Simulation summary

1. monoclinic (P21/c) Hf0.5Zr0.5O2 with Al on 12.5% of the cation sites and compensating vacancies on 3.12% of the O sites, stress-free, one quasi-random Hf14Zr14Al4O62 cell: HSE06 on r²SCAN+rVV10 geometries (remark: not checked against measurements; the polar phase is strongly distorted; a more distorted form of the stress-free polar phase is lower) HOMO energy relative to the polar Pca2_1 phase, anion-aligned 0.08 eV, conduction band edge relative to that of the polar Pca21 phase, with levels aligned at the anions 0.48 eV
2. Hf0.5Zr0.5O2:Gd,Si (P21/c monoclinic), Gd on 12.5% and Si on 6.25% of cation sites, compensating vacancies on 3.12% of O sites, stress-free, one quasi-random Hf13Zr13Gd4Si2O62 cell: HSE06 on r²SCAN+rVV10 geometries (remark: not checked against measurements; a more distorted form of the stress-free polar phase is lower; 4f levels left out) HOMO energy relative to the polar Pca2_1 phase, anion-aligned 0.10 eV, conduction band edge relative to that of the polar Pca21 phase, with levels aligned at the anions -0.19 eV
3. m-phase Hf0.5Zr0.5O2 (P21/c), W dopant at 12.5% of cation sites, compensating cation vacancies at 6.25% of cation sites, stress-free, one quasi-random Zr14Hf12W4O64 cell: HSE06 on r²SCAN+rVV10 geometries (remark: not checked against measurements; the polar phase is strongly distorted) HOMO energy relative to the polar Pca2_1 phase, anion-aligned -0.11 eV, conduction band edge relative to that of the polar Pca21 phase, with levels aligned at the anions 0.15 eV
4. Ce-doped antipolar orthorhombic Pbca Hf0.5Zr0.5O2 with 9.38% of the cation sites occupied by Ce, stress-free, one quasi-random Zr15Hf14Ce3O64 cell: HSE06 on r²SCAN+rVV10 geometries (remark: not checked against measurements) HOMO energy relative to the polar Pca2_1 phase, anion-aligned -0.11 eV, conduction band edge relative to that of the polar Pca21 phase, with levels aligned at the anions 0.01 eV